Simulation summary

amorphous Ga2O3, O atom (bonded to 4 Ga; 2.21 Å from the defect) at an O vacancy holding two H (charge 0; as two H on metals; the missing O was bonded to 3 Ga; nearest metals Ga at 1.7 Å, Ga at 1.9 Å, Ga at 2.1 Å, Ga at 2.9 Å and Ga at 3.2 Å)
functional: r2SCAN
remark: such values missed their lab check; a learned potential made the glass
¹⁷O quadrupole coupling constant (C_Q): 3.79 MHz
η_Q: 0.09

isolated S⁰–Cs⁰ atom pair, lowest state found, E(AB) − E(A) − E(B)
functional: scalar-relativistic CCSD(T)
remark: not checked against measurements
energy relative to the separated atoms at R = 1.5 Å: 24.26 eV
energy relative to the separated atoms at R = 1.6 Å: 16.07 eV
energy relative to the separated atoms at R = 1.8 Å: 6.638 eV
energy relative to the separated atoms at R = 2 Å: 1.961 eV
energy relative to the separated atoms at R = 2.2 Å: -0.449 eV
energy relative to the separated atoms at R = 2.4 Å: -1.693 eV

the aqueous cleavage of the Si-Si bond of SiH2(OH)-SiH2CH3 (a cluster model of carbon-doped silicon) by HF, 3 further explicit waters, etchant at 1 mol/L, associative path
functional: ωB97M-V/C-PCM//B3LYP-D4
remark: this method missed its lab check; the change with temperature is unreliable
log10 of the pseudo-first-order Eyring rate constant per bond in s⁻¹ at 80 °C and 1 mol/L etchant: -5.1

reaction Ru(acac)(CO)* → Ru(acac)* + CO* on Al-terminated RuAl(100), acac: acetylacetonate
functional: optB88-vdW//rev-vdW-DF2
remark: this method puts whole depositions too far uphill
reaction energy with each species adsorbed separately: 1.43 eV

In2O3 (amorphous), In atom (bonded to 6 O at 2.09 to 2.27 Å), melt-quench model no. 4, without defects
functional: r2SCAN with semicore states
remark: such values missed their lab check, which had only other elements; a learned potential made the glass
nuclear quadrupole interaction constant C_Q(¹¹⁵In): 193 MHz

the gas-phase dissociative electron attachment e⁻ + AlH3(PH3) → AlH2(PH3) + H⁻
functional: CCSD(T)//ωB97X-D3(BJ)
remark: not checked against measurements
0 K thermochemical limit for the reaction: 2.86 eV

wurtzite Al0.67Sc0.33N with Si on 12.5% of the cation sites and compensating vacancies on 4.17% of the cation sites, stress-free, one quasi-random Al24Sc16Si6N48 cell, uniform polarization reversal through the layered hexagonal structure
functional: r2SCAN+rVV10
remark: not checked against measurements
transition-state energy for polarization switching, relative to the initial polar state: 126.5 meV per formula unit
relative energy of the reversed state (initial state = 0, dopants not redistributed): -2.9 meV per formula unit
P_s along c (ΔP/2): 109.9 μC/cm2

α-cristobalite SiO2(101) with 4.9 Q3 silanols per nm², etch step (*CH2)2(*O)SiF + HCl(g) → (*CH2)(*O)SiClF + *CH3 (HCl breaking the Si-C back bond; CH2 in place of two of the site's O neighbours), in-plane supercell area: 1.63 nm2
functional: transition-state theory on ωB97M-V//r2SCAN+rVV10 with a CCSD(T) cluster correction
remark: r2SCAN+rVV10 missed its lab check on barriers
log10 of the reaction rate per free site (s⁻¹) from the gas at 1 Torr and 25 °C: -29.4
log10 of the reaction rate per free site (s⁻¹) from the gas at 1 Torr and 250 °C: -15.9
log10 of the reaction rate per free site (s⁻¹) from the gas at 1 Torr and 600 °C: -8.6
log10 of the unimolecular rate constant in s⁻¹ at 25 °C, adsorbed state to transition state: -26.7
log10 of the unimolecular rate constant in s⁻¹ at 250 °C, adsorbed state to transition state: -10.1
log10 of the unimolecular rate constant in s⁻¹ at 600 °C, adsorbed state to transition state: -1.4